According to LC-ωPBE-D3(BJ)/SMD//B3LYP-D4, the breaking of the Si-N bond of the SiN_x model cluster Si(NH₂)F₂-NHSiH₃ by the H₃PO₄/H₃O⁺ pair in water (3 more waters included explicitly, 1 mol dm⁻³ etchant with its components already associated, proceeds associatively) (remark: this method missed its lab check) has a Gibbs free energy of the fourth intermediate (adduct) relative to the separated reactants at 25 °C of -83.4 kJ mol⁻¹, a Gibbs energy change from the separated reactants to the fifth transition state (Si–N bond rupture) at 25 °C of -25.6 kJ mol⁻¹ and a relative free energy of the product complex (PC) at 25 °C, with the sum of the isolated reactants set to zero of -91.2 kJ mol⁻¹. According to ωB97M-V/SMD//B3LYP-D4, the aqueous cleavage of the Si-N bond of SiF3-NHCH3 (a cluster model of SiCN) by H3PO4 (3 further explicit waters, etchant at 1 mol/L, associative path) (remark: this method missed its lab check) has a Gibbs free energy of the fourth intermediate (adduct) relative to the separated reactants at 25 °C of -62.1 kJ mol⁻¹, a Gibbs energy change from the separated reactants to the fifth transition state (Si–N bond rupture) at 25 °C of -0.9 kJ mol⁻¹ and a relative free energy of the product complex (PC) at 25 °C, with the sum of the isolated reactants set to zero of -93.5 kJ mol⁻¹. At the ωB97M-V/C-PCM//B3LYP-D4 level, the aqueous cleavage of the Ti-N bond of Ti(NH2)3-NHTi(NH2)3 (a cluster model of a nitrogen-rich nitride of Ti) by HO2⁻ (keeping its O-O bond) (3 additional explicit water molecules, 1 M etchant, pathway in which the metal first binds the incoming group) (remark: this method missed its lab check; includes the metal's uptake of water; the metal may hold too few waters; forms with a further bridge, which can be much lower, were left out) shows a ΔG(INT4) vs. separated reactants, bond intact and a new non-water ligand on the metal, 25 °C of -346.0 kJ mol⁻¹, a free energy of the Ti–N bond-breaking transition state TS4 relative to the isolated reactants at 25 °C of -311.4 kJ mol⁻¹ and a relative free energy of the product complex (PC) at 25 °C, with the sum of the isolated reactants set to zero of -342.1 kJ mol⁻¹. According to ωB97M-V/SMD//B3LYP-D4, the cleavage of the Ge–O bond by H₃PO₄ in water for the Ge(OH)F₂-OSiH₃ cluster model of oxidized SiGe (plus 3 explicit H2O, etchant conc. 1 M, proceeding associatively) (remark: this method missed its lab check) has a Gibbs free energy of the fourth intermediate (adduct) relative to the separated reactants at 25 °C of 1.1 kJ mol⁻¹, a Gibbs energy change from the separated reactants to the fifth transition state (Ge–O bond rupture) at 25 °C of 15.1 kJ mol⁻¹ and a relative free energy of the product complex (PC) at 25 °C, with the sum of the isolated reactants set to zero of 5.4 kJ mol⁻¹.